DFT results

PaCI (P4/nmm) was studied in r2SCAN+rVV10, where its formation energy from the elements equals -0.94 eV atom⁻¹.